Calculated properties

r2SCAN+U, with HSE06's ε∞ run on orthorhombic Li2CoSiO4 (Pna21, no. 33) finished: static dielectric constant = 6